Calculated properties

α-aluminum oxide (R-3c), substitutional Tc impurity at the Al site (Tc_Al), charge +3, spin 1/2, about C1 symmetry, nucleus: O with 3 Al at 1.92 to 2.10 Å and 1 Tc at 1.97 Å, 1.97 Å from the atom with the most spin by hybrid DFT (HSE06) -> ¹⁷O principal hyperfine coupling constant (smallest in magnitude) 2.88 MHz, oxygen-17 hyperfine interaction tensor eigenvalue with the middle absolute value 4.31 MHz, principal component of A(¹⁷O) with the largest absolute value -22.1 MHz, core correction A1c to the ¹⁷O Fermi-contact hyperfine coupling 5.62 MHz